Calculated properties

Compound	System	Method	Remark	O 1s BE shift (initial state only) vs. mean O BE of the defect-free film [eV]	Initial-state ΔBE(O 1s) vs. the same atom without the defect [eV]
InGaZnO4 (amorphous, low density, 4.75 g/cm³)	O atom (bonded to 2 In, 1 Ga and 1 Zn; 3.34 Å from the defect) at interstitial H (charge -1; as H on metal; nearest metals In at 1.8 Å, Ga at 2.8 Å, In at 3.1 Å, In at 3.1 Å and Zn at 3.2 Å)	r2SCAN meta-GGA	not checked against measurements; a learned potential made the glass; usually not the lowest form at this charge; without the cell's charged background, about 0.2 eV higher per unit of positive charge; with the core hole its sign may differ	0.74	-0.04
glassy Ga2O3	O atom (bonded to 3 Ga; 2.46 Å from the defect) at interstitial H (charge -1; as H on metal; nearest metals Ga at 1.6 Å, Ga at 2.5 Å, Ga at 2.6 Å, Ga at 2.8 Å and Ga at 3.7 Å)	r2SCAN meta-GGA	not checked against measurements; a learned potential made the glass; usually not the lowest form at this charge; includes a lasting rearrangement of the glass; without the cell's charged background, about 0.2 eV higher per unit of positive charge; with the core hole its sign may differ	-0.51	-0.16
non-crystalline In-Zn oxide of metal composition In:Zn = 1:3	O atom (bonded to 2 In and 1 Zn; 3.19 Å from the defect) at interstitial H (charge +1; as a hydroxyl; nearest metals Zn at 2.4 Å, Zn at 2.5 Å, Zn at 2.6 Å, In at 2.7 Å and Zn at 2.8 Å)	r2SCAN meta-GGA	not checked against measurements; a learned potential made the glass; includes a lasting rearrangement of the glass; without the cell's charged background, about 0.2 eV higher per unit of positive charge; with the core hole its sign may differ	-0.21	0.25
amorphous In-Ga-Zn oxide (In:Ga:Zn = 1:1:4)	O atom (bonded to 4 Zn; 3.11 Å from the defect) at an O vacancy holding two H (charge 0; as two H on metals; the missing O was bonded to 1 Ga and 2 Zn; nearest metals Zn at 1.8 Å, Zn at 1.9 Å, Ga at 2.4 Å, Zn at 3.3 Å and Ga at 3.3 Å)	r2SCAN meta-GGA	not checked against measurements; a learned potential made the glass; with the core hole its sign may differ	0.10	0.09
amorphous In-Ga-Zn-O (In:Ga:Zn = 4:1:1)	O atom (bonded to 2 In and 2 Zn; 3.06 Å from the defect) at an O vacancy holding one H (charge +1; as H on metal; the missing O was bonded to 2 In, 1 Ga and 1 Zn; nearest metals In at 2.1 Å, Ga at 2.1 Å, In at 2.2 Å, Zn at 2.4 Å and Zn at 3.4 Å)	r2SCAN meta-GGA	not checked against measurements; a learned potential made the glass; without the cell's charged background, about 0.2 eV higher per unit of positive charge; with the core hole its sign may differ	0.58	0.09
amorphous In-Ga-Zn-O (In:Ga:Zn = 2:1:2)	O atom (bonded to 3 Zn; 2.51 Å from the defect) at interstitial H (charge -1; as H on metal; nearest metals Zn at 1.5 Å, Zn at 1.9 Å, Zn at 2.3 Å, In at 2.7 Å and Zn at 3.3 Å)	r2SCAN meta-GGA	not checked against measurements; a learned potential made the glass; usually not the lowest form at this charge; includes a lasting rearrangement of the glass; without the cell's charged background, about 0.2 eV higher per unit of positive charge; with the core hole its sign may differ	-0.62	-0.10